First-principles data

* uncovered (110) face of molybdenum, surface Mo atom (bonded to 10 Mo, and to N of the adsorbate; 0.1 Å above the adsorbate-free surface's top heavy atom) beside intact adsorbed HNMe2, at a coverage of 0.89/nm²: r²SCAN ΔSCF on r²SCAN+rVV10 geometries (remark: its lab check passed, but had no case like this) Mo 3d5/2 binding energy (referenced to the Fermi level, calibrated to one measured line) 227.84 eV, ΔE_B(Mo 3d5/2) relative to the substrate line -0.05 eV, initial-state contribution to the Mo 3d5/2 core-level shift relative to the substrate peak 0.09 eV, Mo 3d5/2 final-state shift vs. the substrate line -0.14 eV